Computed values

(100)-oriented strontium lanthanum gallate surface (I4mm, No. 107), 3.8-Å-thick slab by DFT-HSE06 -> CBM depth below vacuum 1.3 eV